Task: estimate the PET-MAD-S 1.6 (machine-learned potential) result for SnAl2CdSb4 (Cm).
Answer: GH 21.49 GPa, E_VRH 55.74 GPa, ν (Hill average) 0.297, speed of sound (longitudinal, polycrystalline) 3.854 km s⁻¹, speed of sound (shear waves, polycrystal) 2.072 km s⁻¹ and θD from the mean sound velocity 216.9 K